Relaxed structures from a DFT study of the aqueous cleavage of the Si-C bond of SiF3-CH3 (a cluster model of a low-k organosilicate) by F⁻; 6 further explicit waters

They can include metastable forms and fragments. Learned potentials proposed many of the starting structures.

The reactants' complex (1 C, 4 F, 15 H, 6 O and 1 Si atoms, charge -1, singlet), relaxed in B3LYP-D4 in a continuum of water:
27
pbc="F F F"
F 0.357 4.212 -1.402
Si 0.064 2.66 -1.13
F 1.133 2.249 -0.016
F -1.362 2.653 -0.407
C 0.148 1.681 -2.657
F -0.612 -0.421 -0.179
O 2.786 -1.747 1.799
O -0.915 -2.9 0.665
O -0.577 0.559 2.25
O -2.91 -0.011 -1.393
O 0.264 -1.993 3.04
O 1.889 -0.953 -0.746
H 1.153 1.773 -3.098
H -0.592 2.057 -3.38
H -0.06 0.625 -2.441
H 2.511 -1.454 0.901
H 1.937 -1.855 2.284
H -0.853 -1.976 0.304
H -1.864 -3.084 0.725
H -0.59 0.246 1.305
H 0.126 1.224 2.281
H -3.062 0.944 -1.346
H -2.038 -0.144 -0.941
H -0.178 -2.45 2.288
H -0.01 -1.056 2.912
H 0.943 -0.703 -0.568
H 2.314 -0.137 -1.047

The products' complex (1 C, 4 F, 15 H, 6 O and 1 Si atoms, charge -1, singlet), relaxed in B3LYP-D4 in a continuum of water:
27
pbc="F F F"
F 3.309 1.082 0.854
Si 1.908 0.322 1.227
F 2.153 -0.707 -0.124
F 1.743 1.302 2.59
C 1.677 2.515 -2.154
F 2.026 -0.994 2.198
O -1.209 -2.699 1.728
O 0.444 0.843 0.663
O 0.112 -2.51 -0.678
O -1.828 -0.02 2.055
O -0.952 -0.106 -1.522
O -3.296 0.352 -0.219
H 2.031 2.964 -1.214
H 2.023 1.474 -2.211
H 2.073 3.085 -3.007
H -0.707 -2.674 0.873
H -0.906 0.301 -2.4
H 0.112 0.487 -0.193
H 0.578 2.535 -2.175
H 0.967 -2.098 -0.448
H -0.367 -1.758 -1.094
H -1.632 -0.987 2.012
H -1.021 0.391 1.674
H -1.862 0.078 -1.173
H -0.571 -3.016 2.384
H -2.861 0.203 0.662
H -3.942 -0.365 -0.308

An intermediate (1 C, 4 F, 15 H, 6 O and 1 Si atoms, charge -1, singlet), relaxed in B3LYP-D4 in a continuum of water:
27
pbc="F F F"
F -1.568 0.183 2.159
Si 0.151 0.182 1.937
F 0.005 -1.37 1.389
F 1.804 0.135 1.45
C 0.49 0.524 3.73
F -0.059 1.43 0.871
O -3.26 -0.653 0.172
O 0.5 -2.242 -1.299
O 1.904 1.606 -2.805
O -1.699 -0.753 -2.13
O -0.658 1.758 -1.891
O 2.617 -0.489 -1.142
H 1.562 0.58 3.963
H 0.014 1.474 4.021
H 0.033 -0.265 4.35
H -2.673 -0.378 0.909
H -3.611 -1.515 0.443
H 1.286 -1.64 -1.338
H 0.262 -2.222 -0.357
H 1.888 1.324 -3.732
H 0.949 1.683 -2.541
H -0.916 -1.305 -1.891
H -2.27 -0.77 -1.327
H -1.054 0.859 -2.035
H -0.489 1.779 -0.932
H 2.401 0.273 -1.733
H 2.39 -0.189 -0.24

An intermediate (1 C, 4 F, 15 H, 6 O and 1 Si atoms, charge -1, singlet), relaxed in B3LYP-D4 in a continuum of water:
27
pbc="F F F"
F -2.313 -0.976 -0.244
Si -1.834 0.659 -0.12
F -2.964 0.93 1.133
F -1.047 2.135 0.229
C -2.948 1.321 -1.507
F -0.471 0.273 -1.211
O 2.746 -1.513 2.067
O 1.951 1.448 -1.084
O 0.357 -2.5 1.052
O 0.499 -2.197 -1.706
O 1.823 1.044 1.587
O -0.66 -0.037 1.295
H -3.216 2.377 -1.333
H -2.471 1.263 -2.499
H -3.892 0.753 -1.564
H 2.013 1.825 2.128
H 2.521 -0.564 1.921
H 0.178 0.472 1.439
H 1.903 2.368 -1.385
H 1.254 -2.258 1.385
H -0.37 -0.99 1.191
H -0.145 -2.72 -2.207
H 3.529 -1.673 1.518
H 1.98 1.31 0.644
H 1.04 1.093 -1.199
H 0.45 -2.533 0.072
H 0.085 -1.311 -1.604

An intermediate (1 C, 4 F, 15 H, 6 O and 1 Si atoms, charge -1, singlet), relaxed in B3LYP-D4 in a continuum of water:
27
pbc="F F F"
F 1.881 -0.784 -0.434
Si 0.599 -0.501 -1.558
F -0.858 -0.176 -2.496
F -0.322 -1.575 -0.687
C 1.509 -1.153 -3.045
F 1.679 1.664 3.036
O 0.101 2.15 1.336
O 1.838 -0.982 2.314
O -3.031 0.437 -0.934
O 0.643 1.125 -1.115
O -0.826 -1.708 2.094
O -2.108 0.722 1.686
H 2.555 -1.411 -2.83
H 1.488 -0.407 -3.856
H 0.999 -2.053 -3.426
H 0.107 -1.456 2.302
H 0.411 1.778 0.47
H -2.453 0.623 0.767
H 1.855 -0.056 2.636
H -3.414 1.259 -1.274
H -2.287 0.234 -1.54
H 0.005 1.665 -1.606
H 0.966 1.89 2.269
H -0.787 -1.881 1.136
H 1.913 -0.902 1.341
H -1.706 -0.156 1.898
H -0.754 1.653 1.518
